Simulation summary

We ran r2SCAN on HSE06 geometries on a Sn_{As} center in cubic gallium arsenide (spin-1/2 center with charge 0 and roughly C1 symmetry) (remark: probably depends on the cell's size; sensitive to the k-mesh) and found that its combined contribution of all arsenic atoms to the net spin magnetisation is 0.56 electrons, its combined contribution of all gallium atoms to the net spin magnetisation is 0.26 electrons and its combined contribution of all tin atoms to the net spin magnetisation is 0.18 electrons.

We ran PBEsol on HSE06 geometries on a Si_{C}-As_{Si} pair in 4H-silicon carbide (4H polytype, C(h) and Si(k) sites, q = 0, S = 1/2, symmetry ~Cs) (remark: this charge is never the stable one) and found that its combined contribution of all arsenic atoms to the net spin magnetisation is 0.13 electrons, its combined contribution of all carbon atoms to the net spin magnetisation is 0.48 electrons and its combined contribution of all silicon atoms to the net spin magnetisation is 0.39 electrons.

We ran DD-PBE0 on HSE06 geometries on As on Ge's site next to a vacancy of O in rutile GeO2 (P42/mnm) (charge 0, spin 1/2, about Cs symmetry) (remark: this charge is never the stable one) and found that its combined contribution of all arsenic atoms to the net spin magnetisation is 0.08 electrons, its combined contribution of all germanium atoms to the net spin magnetisation is 0.46 electrons and its combined contribution of all oxygen atoms to the net spin magnetisation is 0.46 electrons.